Compound  Space group  Theory  First-step weight loss due to H2 release [%]
Nb5H4  I4/m, no. 87  r²SCAN  0.07